crystal & space group & system & method & remark & calculated Eg [eV] & measured \\
\hline
CuNbO3 & P21/c & - & GW (G0W0@r2SCAN) & - & 1.21 & CuNbO3 (C2/m): band gap 2.0 eV (approximate value) \\
Zr₃O & R3̄c & (112̄0)-plane biaxial strain: +2% & r2SCAN meta-GGA & - & 0.00 & - \\
TaGe₂ & P4/nmm & - & r2SCAN meta-GGA & - & 0.00 & TaGe2 (phase not stated): band gap 0 eV (metallic, no gap) \\
In₄PAsSb₂ & Aem2 & under an applied pressure of 0.5 GPa & r2SCAN meta-GGA & doubtful: the gap is so narrow that the bands may be crossed or inverted & 0.09 & - \\